Q: What does r²SCAN+SOC give for the (110) facet of cubic IrMoTaTi in F-43m (6.6 Å thick layer)?
A: The surface energy γ is 2.95 J m⁻².